Calculated properties

non-crystalline InGaZnO<sub>4</sub> formed by cooling at 270 kelvin per picosecond, Ga atom (bonded to 4 O; 2.19 Å from the defect) at interstitial H (charge -1; as a hydroxyl; nearest metals Ga at 2.2 Å, In at 2.6 Å, In at 2.6 Å, Zn at 2.9 Å and In at 3.4 Å) by DFT-r2SCAN (remark: such values missed their lab check; a learned potential made the glass; it may ionize in a larger cell; metals trap two of the electrons, and in HSE06 such forms are almost never as stable as charge +1; the sign means little, as η is near 1) → ⁷¹Ga quadrupolar coupling constant C_Q -21.8 MHz, EFG asymmetry parameter η 0.91